Simulation summary

MnTe (space group P6_3/mmc, hexagonal); DFT (PBE); magnetization M 1.0 μB/atom
InVSi2S2 (space group P4mm, tetragonal); revTPSS; magnetization M 0.1 μB/atom
La2FeScO6 (space group P4/mmm), at 10 GPa; DFT (PBE); magnetization M 0.2 μB/atom
WVSe4 (space group Cmmm, orthorhombic); HSE06 hybrid DFT; magnetization M 0.3 μB/atom
Li4BiCo3O8 (space group C2/m, monoclinic); r2SCAN meta-GGA; magnetization M 0.2 μB/atom
Ni3Ga4B3O15 (space group P1, triclinic); PBE+U; magnetization M 0.1 μB/atom
SrV2B2O7 (space group R32, rhombohedral); PBE+U; magnetization M 0.0 μB/atom
Fe3RhCo2 (space group Pmma), +1.6% uniaxial strain along [001]; DFT-LDA; magnetization M 2.2 μB/atom
H4MnO2BrCl (space group Cm); LDA+U; magnetization M 0.6 μB/atom
LiFe6P4 (space group P-6m2, hexagonal); DFT (PBE); magnetization M 0.5 μB/atom
Mn2CoPd (space group P4/mmm); DFT-LDA; magnetization M 2.2 μB/atom
Eu2Pt6NiIn16 (space group Cmmm); PBE+U; magnetization M 0.6 μB/atom